Q: What does DFT (r2SCAN) give for Sc5Bi4S [Immm]?
A: The calculated band gap is 0.00 eV.

Q: What does DFT-PBEsol give for InGaO3 [P61] (-3% uniaxial strain along [0001])?
A: The calculated band gap is 2.03 eV.
Experimentally, unstrained InGaO3 (β-Ga2O3 type, C2/m) has a band gap of 3.3 eV (approximate).

Q: What does hybrid DFT (HSE06) give for PtPd2Zn6 [C2/m] (ε_biax = -0.75% in the (001) plane)?
A: The calculated band gap is 0.00 eV.

Task: estimate the hybrid DFT (HSE06) result for W4AgRhAl6 [P-3m1].
Answer: calculated band gap 0.00 eV

Q: What does vdW-DF2 give for Fe2CoPt [I4/mmm]?
A: The calculated band gap is 0.00 eV.

Task: estimate the GW (G0W0 from PBEsol) result for hexagonal Ge2Bi2Te5 [P-3m1].
Answer: calculated band gap 0.85 eV

Q: What does HSE12 give for Ag2ZnSnSe2Te2 [C2]?
A: The calculated band gap is 0.81 eV.

Q: What does rVV10 give for Ta8Cr [I4/mmm]?
A: The calculated band gap is 0.00 eV.